Computed values

[HSE06] rhombohedral NbLiO3 (#161), tin at the niobium position (remark: the carriers may be the host's own; a charge may not be stable; a further charge may be stable; not checked against measurements): highest stable charge state = 3 e